Simulation summary

[ωB97M-V//ωB97X-D3(BJ)] gaseous GaF2(NH2), name: amidodifluorogallium (remark: not checked against measurements): adiabatic ionisation energy = 10.31 eV, adiabatic electron affinity = 0.96 eV, vertical photodetachment energy of the anion = 2.10 eV
[r²SCAN ΔSCF on r²SCAN+rVV10 geometries] Si(100)-(2×1), with one H on each dimer atom, O atom (in C11H21O2; bonded to C, and to Si of the surface; accepting an H bond from O) of reacted 2,2,6,6-tetramethyl-3,5-heptanedione (enol) (turned into C11H21O2 (with H from the slab, on Si)), coverage 0.42 per nm² (remark: not checked against measurements; other products may be lower): core-level O 1s binding-energy shift (relative to O bonded to C in gaseous Hthd) = -0.62 eV, initial-state part of the O 1s shift (relative to O bonded to C in gaseous Hthd) = 0.90 eV, final-state (screening) part of the O 1s shift (relative to O bonded to C in gaseous Hthd) = -1.52 eV
[PBEsol on rescaled r²SCAN geometries] one additional N atom incorporated in an amorphous WN matrix, mean across simulation boxes, uncorrected for zero-point motion (remark: not checked against measurements; a cell of the glass isn't fully settled; a learned potential made the glass): incorporation energy per atom at the most stable site (N2 gas reference) = -0.74 eV
[PBEsol (partly with r²SCAN force constants) + T-matrix and Boltzmann transport] zinc-blende boron arsenide, Ge replacing As, charge state -1, free-carrier scattering neglected (remark: the same calculation in r2SCAN missed its lab check on dopants that give free carriers; the change in the bonds probably reaches beyond the atoms calculated): κ_lat(300 K) at a defect concentration of 1×10¹⁷ cm⁻³ = 1250 W/(m·K), κ_lat(300 K) at a defect concentration of 1×10¹⁸ cm⁻³ = 1250 W/(m·K), lattice heat conductivity for 1 × 10¹⁹ defects per cubic centimeter at 300 K = 1170 W/(m·K), k_ph (300 K, defect conc. 1e20 cm⁻³) = 776 W/(m·K), κ_ph (T = 300 K, n_def = 1 × 10²¹ cm⁻³) = 292 W/(m·K)
[scalar-relativistic r²SCAN] an isolated pair of neutral O and Au atoms, lowest electronic state found, the interaction energy over the bare nuclei's repulsion (remark: not checked against measurements): ratio of the interatomic potential to the unscreened nuclear Coulomb repulsion at 0.5 Å = 0.0529, ratio of the interatomic potential to the unscreened nuclear Coulomb repulsion at 0.6 Å = 0.0346, ratio of the interatomic potential to the unscreened nuclear Coulomb repulsion at 0.7 Å = 0.0227, ratio of the interatomic potential to the unscreened nuclear Coulomb repulsion at 0.8 Å = 0.0151, ratio of the interatomic potential to the unscreened nuclear Coulomb repulsion at 0.9 Å = 0.0101, ratio of the interatomic potential to the unscreened nuclear Coulomb repulsion at 1 Å = 0.00662
[RPBE//rev-vdW-DF2] loss of one Br atom from adsorbed Ti(NH3)Br2 to the N/Ti-terminated TiN(100) surface, leaving Ti(NH3)Br* and Br* (remark: this method puts whole depositions too far uphill): reaction energy with each species adsorbed separately = 0.90 eV
[optB88-vdW//rev-vdW-DF2] the reaction IrCl(CO)3* → IrCl(CO)2* + CO* on Si-terminated IrSi(011) (axes b < a < c) (remark: the same calculation in rev-vdW-DF2 missed its lab check; it probably has a faster way to split): E_a from the adsorbed reactant = 0.06 eV, E_TS − E(gas-phase reactant) = -2.82 eV
[r²SCAN+rVV10] nonpolar o-phase (Pbcn) HfO2 (111) film with 2 layers of metal ions and vacuum on both sides, pristine surface, indexed using lattice parameters 4.9, 5.7 and 5.2 Å (remark: not checked against measurements; the k-mesh can miss a band edge): electron affinity from the bulk CBM, averaged over both surfaces = 2.08 eV
[r²SCAN on r²SCAN+rVV10 geometries] β-Si3N4(0001) slab terminated by 6.0 OH and 6.0 NH per square nanometer of surface, Si atom (in C3H9Si; bonded to 3 C, and to O of the surface) of the adsorbed product of the step O-H* + SiMe3(NMe2) → O-SiMe3* + HNMe2, coverage = 0.67/nm2 (remark: the surface is metastable, as it has a lower form; the product may have lower forms): ground-state Bader charge of Si = 2.91 e, QTAIM charge of Si in the presence of the core hole, including the hole's charge = 2.20 e, extra electrons in the adsorbate's Bader volumes with the core hole relative to the ground state (overestimate of charge transfer) = 0.20
[rev-vdW-DF2] acac adsorbed on Mo(110), acac: acetylacetonate (remark: this method missed its lab check): formation energy E_f with respect to gaseous CH4, H2O and H2 = 2.21 eV
[HSE06 on r²SCAN+rVV10 geometries] Ca-substituted perovskite BaTiO3 (2 Ca on Ba sites per 8 formula units), one special quasirandom structure, stress-free, space group P4mm (remark: not checked against measurements): calculated band-gap energy = 3.4 eV
[DD-PBE0 on HSE06 geometries] zinc oxide (ZnO), Au replacing Zn, charge +2, spin 1/2, about Cs symmetry, nucleus: Au with 5 O at 2.01 to 2.31 Å, part of the defect, 2.31 Å from the atom with the most spin (remark: transition-metal guests' couplings missed their lab check; the orbital term is left out, and may be large): ¹⁹⁷Au Fermi contact term a_iso = -20.4 MHz, axial hyperfine constant b of the ¹⁹⁷Au nucleus (where A∥ = a + 2b) = 10.9 MHz
[rev-vdW-DF2] CH3C(C)CCCH3 adsorbate on Ru(10-11): net QTAIM charge on the adsorbate = -0.98 e, work function change upon adsorption at one adsorbate per 0.93 nm² = -0.78 eV, largest harmonic frequency of the adsorbed species = 3022 cm^-1
[DFT (r2SCAN)] wurtzite AlN with La on 25% of the cation sites, with the dopants filling whole columns along c, stress-free, Al36La12N48 cell: √(C_33^D/ρ) = 8.38 km s⁻¹
[DD-PBE0 on r²SCAN+rVV10 geometries] (Al, Ta) co-doped rutile TiO2 with 1 Al and 1 Ta on Ti sites in 8 formula units, most energetically favorable configuration examined, (110) film with 0% biaxial misfit strain, symmetry Cm (remark: not checked against measurements; for one orientation of the dopants): calculated band-gap energy = 3.3 eV
[DFT (r2SCAN)] amorphous mixed oxide of indium, gallium and zinc in the atomic proportions 3:1:2, O atom (bonded to 2 In and 1 Zn; to 1 In, 1 Ga and 1 Zn without the defect; 2.95 Å from the defect) at an O vacancy holding two H (charge +2; as one H on metal and a hydroxyl; the missing O was bonded to 4 In; nearest metals In at 2.0 Å, In at 2.2 Å, In at 2.3 Å, In at 2.5 Å and Ga at 3.5 Å) (remark: not checked against measurements; a learned potential made the glass; includes a lasting rearrangement of the glass; without the cell's charged background, about 0.2 eV higher per unit of positive charge; with the core hole its sign may differ): initial-state O 1s core-level shift (CLS) from the mean O binding energy in the defect-free film = -0.04 eV, initial-state ΔBE(O 1s) vs. the same atom without the defect = 0.12 eV
[PBE0-D3(BJ)//ωB97X-D3(BJ)] the gas-phase dissociation FeI2(CO)3 → FeI(CO)3 + I (remark: not checked against measurements; a ground state's spin is unsure): bond cleavage energy at 0 K = 1.59 eV
[DFT-PBEsol] RhAl (Pm-3m), randomly placed Al atoms on Rh sites, 2.8 per 100 lattice sites, or 6% of the Rh sites: mass per unit volume = 7.86 g/cc, relative volume difference from the pristine crystal with the same number of sites (uncertain by 0.5 percentage points or more) = 1.2 %
[CCSD(T)//ωB97X-D3(BJ)] gaseous SF4Br, name: bromotetrafluorosulfur (remark: not checked against measurements): vertical photodetachment energy of the anion = 4.41 eV
[PBE0-D3(BJ)] gas-phase reaction InCl2(NEt2) → InHCl2 + EtN=CHMe: absolute value of the TS imaginary frequency = 892 cm^-1, d_TS(C-H), breaking bond = 1.609 Å, d_TS(In-N), breaking bond = 2.178 Å, d(In-H) of the forming bond in the transition state = 1.907 Å
[PBE0-D3(BJ)/SMD//B3LYP-D4] Si–Si bond oxidation by H2O2 in water at a SiHF-Si edge site of the H-capped Si10 cage cluster modeling Si(100), extra explicit H2O: 3, etchant: 1 mol/L, reaction type: multistep oxidation (remark: this method missed its lab check; the change with temperature is unreliable): per-bond log10 TST rate (rate in s⁻¹) for 1 M etchant at T = 80 °C = -0.4
[RPBE//rev-vdW-DF2] AlH2(CH3)* → AlH2* + CH3* reaction on aluminum-terminated γ-TiAl(110) (remark: this method puts whole depositions too far uphill): reaction energy with each species adsorbed separately = 0.45 eV
[DFT (r2SCAN)] Σ11 (332)[1-10] symmetric tilt grain boundary in rock-salt MgO (remark: from thin grains and few k-points, so it can be tenths of an eV off; the two grains' band edges are offset, which narrows the gap): highest occupied state energy referenced to the bulk valence-band maximum = 0.84 eV, lowest unoccupied state relative to the bulk CB minimum = -1.27 eV
[DFT (r2SCAN)] amorphous mixed oxide of indium, gallium and zinc in the atomic proportions 1:1:2, In atom (bonded to 6 O; to 5 O without the defect; 3.82 Å from the defect) at interstitial H (charge -1; as H on metal; nearest metals Zn at 1.5 Å, In at 2.0 Å, In at 3.3 Å, Zn at 3.6 Å and In at 3.7 Å) (remark: such values missed their lab check, which had only other elements; a learned potential made the glass; usually not the lowest form at this charge; includes a lasting rearrangement of the glass): nuclear quadrupole interaction constant C_Q(¹¹⁵In) = -270 MHz, EFG asymmetry parameter η = 0.45
[DFT (r2SCAN)] amorphous mixed oxide of indium, gallium and zinc in the atomic proportions 1:3:6, O atom (bonded to 1 In and 2 Ga; to 1 In, 2 Ga and 1 Zn without the defect; 1.99 Å from the defect) at an O vacancy (charge +2; the missing O was bonded to 2 In, 1 Ga and 1 Zn; nearest metals In at 2.0 Å, Zn at 2.2 Å, Ga at 2.3 Å, In at 2.7 Å and Zn at 3.3 Å) (remark: not checked against measurements; a learned potential made the glass; includes a lasting rearrangement of the glass; without the cell's charged background, about 0.2 eV higher per unit of positive charge; with the core hole its sign may differ): initial-state O 1s core-level shift (CLS) from the mean O binding energy in the defect-free film = 0.38 eV, initial-state ΔBE(O 1s) vs. the same atom without the defect = 0.48 eV
[r²SCAN+rVV10] wurtzite Al0.83Sc0.17N doped with 12.5% In on the cation sites, no applied stress, one SQS realization with cell contents Al34Sc8In6N48, uniformly poled (one domain) (remark: not checked against measurements): e33 = 1.79 C/m², e31 = -0.66 C/m², e15 = -0.33 C/m², e31,f = -1.44 C/m²
[ωB97M-V/C-PCM//B3LYP-D4] the aqueous cleavage of the Ge-Te bond of GeH2(OH)-TeGeH3 (a cluster model of GeTe) by HCl, 3 further explicit waters, etchant at 1 mol/L, its parts already together, direct path with no adduct (remark: this method missed its lab check): Gibbs energy change ΔG for forming the prereaction complex from the separated reactants at 25 °C = 20.8 kJ mol⁻¹, activation free energy with respect to the isolated reactants at 25 °C (Ge–Cl formation with Ge–Te scission) = 64.5 kJ mol⁻¹, relative free energy of the product complex (PC) at 25 °C, with the sum of the isolated reactants set to zero = 35.3 kJ mol⁻¹
[rev-vdW-DF2] a vacancy of Mo beside a vacancy of Se in free-standing monolayer 2H-MoSe2 (remark: such values missed their lab check): (+1/0) level relative to the valence band maximum = -0.01 eV, (+1/0) level's depth below the conduction band minimum = 1.50 eV, (+1/0) transition level referenced to vacuum = -5.54 eV, (0/−1) level relative to the valence band maximum = 0.81 eV, (0/−1) level's depth below the conduction band minimum = 0.68 eV, (0/-1) transition level referenced to vacuum = -4.72 eV
[RPBE//rev-vdW-DF2] Ti(CH3C(CH2)CH3)F3 on Al-terminated Al3Ti(110) (remark: the same calculation in rev-vdW-DF2 missed its lab check): ΔE_form (ref. Ti(s), CH4(g), HF(g), H2(g)) = -1.21 eV
[HSE06 on r²SCAN geometries] amorphous mixed oxide of indium, gallium and zinc in the atomic proportions 1:2:1, Zn atom (with a share of the trapped electrons; neighbours O at 1.98, 2.12 and 2.18 Å; nearest metal Zn at 2.47 Å; 3.6 Å from the defect) at interstitial H (charge -1; as a hydroxyl; nearest metals Ga at 2.5 Å, Ga at 2.6 Å, Ga at 2.6 Å, In at 2.7 Å and Ga at 3.4 Å) (remark: such values missed their lab check; a learned potential made the glass; metals trap two of the electrons, and in HSE06 such forms are almost never as stable as charge +1; includes a lasting rearrangement of the glass; the sign means little, as η is near 1): ⁶⁷Zn NQCC (C_Q) = 28.6 MHz, EFG asymmetry parameter η = 0.92
[PBEsol ΔSCF on r²SCAN+rVV10 geometries] bare Cu(111) surface, surface Cu atom (bonded to 9 Cu, and to S of the adsorbate; 0.1 Å above the adsorbate-free surface's top heavy atom; one of 4 alike) beside reacted Me2S2 (split into 2 × CH3S (on Cu)), coverage = 1.14/nm2 (remark: its lab check passed, but had no case like this; other products may be lower): Cu 2p3/2 XPS peak position on a Fermi-referenced binding-energy scale calibrated with one measured line = 932.78 eV, Cu 2p3/2 core-level shift with respect to the substrate line = -0.03 eV
[hybrid DFT (HSE06)] InAl7N8 (Cm), Co replacing In, atomically ordered alloy: r_min(Co–N), charge state q = +1 = 1.88 Å, off-centre displacement of the Co atom at charge +1 = 0.02 Å, r_min(Co–N), charge state q = 0 = 1.92 Å, off-centre displacement of the Co atom at charge 0 = 0.02 Å, r_min(Co–N), charge state q = -1 = 2.00 Å, off-centre displacement of the Co atom at charge -1 = 0.01 Å